monoclinic HfO2 (P21/c), Nb on Hf's site next to interstitial O
functional: DFT-HSE06
remark: Nb_Hf–O_i(+1) is lower with its parts further apart
metastable E(0/+) - E_VBM: 2.43 eV
metastable donor ionization energy (0/+): 3.29 eV

rhombohedral lanthanum aluminate (R3̄c), (F_O–V_Al) defect complex
functional: DFT-r2SCAN
remark: a level of F_O–v_Al may be missing
metastable E(2-/-) - E_VBM: 0.27 eV